Simulation summary

HSE06 gives tetragonal AgCu2Pt (1 0 0) [I4/mmm, No. 139] (8.0 Å film) a calculated band gap of 0.00 eV.
HSE06+D3(BJ) predicts that monoclinic PtSe8Sn2Ta [Pm, No. 6] has a mean density of states in a window of roughly ±0.4 eV centred on EF of 0.165 states/eV per atom.
HSEsol gives a slab model of the (001) surface of Hf2O (about 8 Å thick, with Ti for the outermost Hf) a WF of 3.34 eV.
vdW-DF3-opt2 predicts that tetragonal Ga2LaPdRh (1 0 0) [P4/nmm, No. 129] (6.5 Å film) has a mean density of states in a window of roughly ±0.2 eV centred on EF of 0.730 states/eV per atom.
HSE06 gives orthorhombic LuO3Sc (0 0 1) [Pnma, No. 62] (10.6 Å film) an E_vac − E_VBM of 6.65 eV.
PET-OMat-S (machine-learned potential) predicts that monoclinic MgSSeZn [Pm, No. 6] has an average volume per atom of 23.4 Å³/atom.
r2SCAN predicts that tetragonal Cu4MnTe4 (0 0 1) [I-42m, No. 121] (11.8 Å film) (remark: doubtful: it includes the strain energy of another functional's geometry) has a surface energy γ of 0.52 J m-2.
evGW0@r²SCAN gives monoclinic Al3GaInSb5 [Cm, No. 8] a threshold energy for strong absorption (10 per micrometer) of 2.467 eV, a reflectivity R(λ = 589 nm) of 35.43 %, an index of refraction at 589 nm of 3.930, an index of refraction at 193 nm of 0.999 and a k (193 nm) of 2.564.
r2SCAN predicts that tetragonal Al3CuRu (1 1 0) [I4mm, No. 107] (4.4 Å film) has a WF of 4.60 eV.
SCAN+rVV10 predicts that Ga8As5N3 [I4/mmm] (remark: doubtful: it includes the strain energy of another functional's geometry) has a mixing energy relative to GaN and GaAs in the Fm-3m structure of 438.1 meV atom⁻¹.
HSE06 gives trigonal AgAl2Cu3 (11-20) [P3m1, No. 156] (8.2 Å film) a WF of 4.39 eV.
PET-OMat-S (machine-learned potential) predicts that Ag8Sb [I4/mmm] has an average volume per atom of 18.7 Å³/atom.
LDA gives orthorhombic Ge11Sn [C222, No. 21] a mean density of states in a window of roughly ±0.4 eV centred on EF of 0.041 states/eV per atom.
PBEsol gives the (001) surface of Y2NiAl4Si2 [I4/mmm] (9.5 Å film) a WF of 2.79 eV.
LDA predicts that tetragonal Al4RuSc5 (1 1 0) [P4/mmm, No. 123] (9.3 Å film) has a calculated band gap of 0.00 eV.
SevenNet-0 (machine-learned potential) predicts that orthorhombic InOTi3 [Cmcm, No. 63] has an average volume per atom of 15.1 Å³/atom.
r2SCAN predicts that the (100) surface of Mg2V3O8 [C2/m] (9.8 Å film) has an E_vac − E_VBM of 3.35 eV.
BLYP predicts that Ge substituting for Si in NaAlSi [P4/nmm] (1 in 8) has a mean density of states in a window of roughly ±0.4 eV centred on EF of 0.137 states/eV per atom.
HSE06 predicts that neutral V_La (9-fold site) in tetragonal La8Sb5Si [I-4, No. 82] (28-atom cell, from the pure elements) (remark: doubtful: it includes the strain energy of another functional's geometry) has an E_form of 1.77 eV.
PBEsol gives triclinic Al2As3B2P [P1, No. 1] (remark: doubtful: it relaxed to a cell whose proportions differ from the given one's by over 8%) an average volume per atom of 17.4 Å³/atom.
LDA predicts that the (100) surface of Ni3B [Cmcm] (4.1 Å film) has a mean density of states in a window of roughly ±0.2 eV centred on EF of 1.252 states/eV per atom.
r²SCAN+SOC predicts that neutral Mg_Pd (5-fold site) in tetragonal Ge4MgPd3Sr2 [P-4m2, No. 115] (30-atom cell, from the pure elements) (remark: doubtful: it includes the strain energy of another functional's geometry) has an E_form of 1.06 eV.
HISS gives Sb_Mo (site 2 of 2) in orthorhombic Mo2S8TiW [Pmm2, No. 25] (1 in 4) a mean density of states in a window of roughly ±0.4 eV centred on EF of 0.139 states/eV per atom.
PBEsol+U predicts that the (010) surface of MgCu2SiSe3Te [Cm] (8.2 Å film) has an E_vac − E_VBM of 5.68 eV.